| compound | case | method | remark | ε∞ (mean) |
|---|---|---|---|---|
| charge-compensated Ca-doped tetragonal Hf0.5Zr0.5O2 (P42/nmc) with Ca on 3.12% of cation sites and vacancies on 1.56% of O sites | in-plane lattice fixed to the polar phase's (111) plane at -2% biaxial strain, most stable orientation of this phase, one Zr16Hf15CaO63 special quasirandom structure | r2SCAN+rVV10 | not checked against measurements; the tetragonal cell is distorted, and is tetragonal only on average | 4.86 |
| B-doped monoclinic HfO2 (P21/c) with B on 12.5% of cation sites and charge-compensating vacancies on 3.12% of O sites | no applied stress, one SQS realization with cell contents Hf28B4O62 | DFT (r2SCAN) | not checked against measurements | 4.25 |
| tetragonal (P42/nmc) ZrO2 with Sc on 3.12% of the cation sites and V on 3.12% of the cation sites | stress-free, one quasi-random Zr30ScVO64 cell | DFT-PBEsol | not checked against measurements | 5.63 |
| P42/nmc tetragonal ZrO2 containing 3.12% barium and 6.25% niobium on the metal sites | no applied stress, one SQS realization with cell contents Zr29Nb2BaO64 | DFT (LDA) | not checked against measurements; the cell is held, and may deform if free | 5.62 |
| tetragonal (P42/nmc) Hf0.5Zr0.5O2 | clamped to the polar phase's (001) plane at -1% biaxial strain, in its own lowest orientation, one quasi-random Hf16Zr16O64 cell | DFT-PBEsol | not checked against measurements | 5.38 |
| polar o-HfO2 co-doped on the cation sublattice with In (12.5%) and Nb (12.5%) | no applied stress, one SQS realization with cell contents Hf24In4Nb4O64 | r2SCAN+rVV10 | not checked against measurements | 4.94 |
| polar o-HfO2 co-doped on the cation sublattice with Y (12.5%) and Ta (12.5%) | no applied stress, one SQS realization with cell contents Hf24Y4Ta4O64 | DFT-PBEsol | not checked against measurements | 5.19 |
| charge-compensated Mg-doped tetragonal HfO2 (P42/nmc) with Mg on 3.12% of cation sites and vacancies on 1.56% of O sites | in-plane lattice fixed to the polar phase's (111) plane at +2% biaxial strain, most stable orientation of this phase, one Hf31MgO63 special quasirandom structure | r2SCAN+rVV10 | not checked against measurements; the tetragonal cell is distorted, and is tetragonal only on average | 4.62 |